DFT results

Crystal; Case; Functional; Remark; Result
Si-doped MgZnO2 (Pmc2₁), 12.5% Si_Zn, 2.6×10²¹ cm⁻³; chemically ordered alloy, neutral supercell dopants, host r2SCAN lattice constants, m site symmetry, SOC neglected; HSE06 on r2SCAN geometries; "not checked against measurements; the host is distorted throughout the cell; the conduction band edge is ill-defined"; "shift with doping of the lowest-lying state of the split conduction band minimum (CBM) -1.592 eV; spectral weight of the lowest level formed by splitting of the conduction band edge E_c 47 %; energy of the second-lowest split conduction-band-edge level in the doped crystal relative to the undoped edge 1.314 eV; spectral weight of the second-lowest sublevel of the split CBM 42 %"
heavily Si-doped GaAlAs2 (P-4m2) with 6.25% substitution on the Ga sublattice (6.8×10²⁰ cm⁻³); atomically ordered alloy, neutral dopants on a regular lattice, r2SCAN cell of the dopant-free crystal, SOC off; HSE06 on r2SCAN geometries; not checked against measurements; "shift with doping of the lowest-lying state of the split conduction band minimum (CBM) -0.283 eV; spectral weight of the lowest level formed by splitting of the conduction band edge E_c 33 %; energy of the second-lowest split conduction-band-edge level in the doped crystal relative to the undoped edge -0.078 eV; spectral weight of the second-lowest sublevel of the split CBM 46 %; doping-induced shift of the third-lowest sublevel of the split conduction band edge 0.003 eV; w_3 of the split conduction band minimum 14 %"
Br-substituted 2H-MoS2 (P63/mmc, 2.08% of S replaced, N_Br = 7.7×10²⁰ cm⁻³); bulk, supercell with neutral dopants, fixed undoped r2SCAN+rVV10 lattice, Wyckoff site symmetry 3m, spin-orbit coupling omitted; TASK on r2SCAN+rVV10 geometries; "not checked against measurements; another form is close in energy, and other methods may prefer it; its carriers are neither clearly free nor bound; the conduction band edge is ill-defined"; "doping-induced conduction band edge shift ΔE_c for the lowest split level (majority spin) -0.352 eV; spectral weight carried by the lowest component of the split majority-spin conduction band edge 15 %; change in energy on doping of the second-lowest component of the split majority-spin conduction band edge -0.105 eV; majority-spin spectral weight of the second-lowest level of the split bottom of the conduction band 19 %; third-lowest conduction band edge sublevel shift on doping (majority spin) -0.023 eV; spectral weight of the third-lowest CBM-derived level (majority spin) 58 %"
W-doped MgZnO2 (Pmc2₁), 6.25% W_Zn, 1.3×10²¹ cm⁻³; ordered alloy, periodic array of neutral dopants, at the undoped r2SCAN lattice, site symmetry 1, no spin-orbit coupling; HSE06 on r2SCAN geometries; "not checked against measurements; another form is close in energy, and other methods may prefer it; the conduction band edge is ill-defined"; "spin-down (minority) shift on doping of the lowest branch of the split conduction band edge -1.336 eV; spectral weight of the lowest minority-spin CBM-derived level 34 %; dopant-induced shift ΔE of the second-lowest sublevel of the minority-spin conduction-band edge 0.499 eV; spectral weight of the next-to-lowest minority-spin level formed by the splitting of the bottom of the conduction band 60 %"
Ge:Mg (Fd-3m, [Mg] = 3.4×10²⁰ cm⁻³, 0.781% of Ge sites); periodic neutral impurities, r2SCAN lattice of the undoped host, spin-orbit coupling neglected, conduction band minimum taken at the L point; TASK on r2SCAN geometries; not checked against measurements; "shift with doping of the lowest-lying state of the split conduction band minimum (CBM) 0.027 eV; spectral weight of the lowest level formed by splitting of the conduction band edge E_c 73 %; energy of the second-lowest split conduction-band-edge level in the doped crystal relative to the undoped edge 0.116 eV; spectral weight of the second-lowest sublevel of the split CBM 18 %"
F-43m phase of BP with O-for-P substitution at 6.25% of the P positions (doping level 2.7×10²¹ cm⁻³); ordered neutral dopants, r2SCAN lattice parameters of the pristine host, site symmetry 3m, spin-orbit coupling neglected; r2SCAN; not checked against measurements; "spin-down (minority) shift on doping of the lowest branch of the split conduction band edge -0.134 eV; spectral weight of the lowest minority-spin CBM-derived level 59 %; dopant-induced shift ΔE of the second-lowest sublevel of the minority-spin conduction-band edge 0.573 eV; spectral weight of the next-to-lowest minority-spin level formed by the splitting of the bottom of the conduction band 34 %"
Si-doped InSb (F-43m, 2.3×10²⁰ cm⁻³, 1.56% of In sites substituted); ordered neutral dopants, r2SCAN+rVV10 lattice parameters of the pristine host, spin-orbit coupling neglected; LAK on r2SCAN geometries; not checked against measurements; "shift with doping of the lowest-lying state of the split conduction band minimum (CBM) -0.103 eV; spectral weight of the lowest level formed by splitting of the conduction band edge E_c 89 %; energy of the second-lowest split conduction-band-edge level in the doped crystal relative to the undoped edge 0.415 eV; spectral weight of the second-lowest sublevel of the split CBM 9 %"
F-43m phase of AlP with C-for-P substitution at 6.25% of the P positions (doping level 1.5×10²¹ cm⁻³); periodically doped with neutral impurities, r2SCAN cell parameters from before doping, excluding SOC; TASK on r2SCAN geometries; not checked against measurements; "shift with doping of the lowest-lying state of the split conduction band minimum (CBM) 0.063 eV; spectral weight of the lowest level formed by splitting of the conduction band edge E_c 66 %; energy of the second-lowest split conduction-band-edge level in the doped crystal relative to the undoped edge 0.257 eV; spectral weight of the second-lowest sublevel of the split CBM 32 %"
InP (F-43m) with B on 3.12% of the In sites (6.1×10²⁰ cm⁻³); periodic array of neutral dopants, at the undoped r2SCAN+rVV10 lattice, no spin-orbit coupling; HSE06 on r2SCAN geometries; not checked against measurements; "shift with doping of the lowest-lying state of the split conduction band minimum (CBM) -0.151 eV; spectral weight of the lowest level formed by splitting of the conduction band edge E_c 89 %; energy of the second-lowest split conduction-band-edge level in the doped crystal relative to the undoped edge 0.619 eV; spectral weight of the second-lowest sublevel of the split CBM 9 %"
cubic SrTiO3 (Pm-3m) with Ce on 12.5% of the Ti sites (2.1×10²¹ cm⁻³); periodic array of neutral dopants, at the undoped r2SCAN lattice, no spin-orbit coupling; TASK on r2SCAN geometries; "not checked against measurements; forms that distort the whole host were lower"; "shift with doping of the lowest-lying state of the split conduction band minimum (CBM) 0.091 eV; spectral weight of the lowest level formed by splitting of the conduction band edge E_c 62 %; energy of the second-lowest split conduction-band-edge level in the doped crystal relative to the undoped edge 0.708 eV; spectral weight of the second-lowest sublevel of the split CBM 33 %"